Simulation summary

formula & system & theory & effective coordination number around N & d_mean(N), bond length [Å] \\
\hline
cubic rocksalt (B1) AlN with beryllium and hafnium substituting 8.33% and 8.33% of the cations, respectively & stress-free, one quasi-random Al40Be4Hf4N48 cell & r²SCAN+rVV10 & 5.6 & 2.018 \\
cubic rocksalt (B1) AlN with gallium and lutetium substituting 4.17% and 4.17% of the cations, respectively & stress-free, one quasi-random Al44Ga2Lu2N48 cell & r²SCAN+rVV10 & 5.9 & 2.036 \\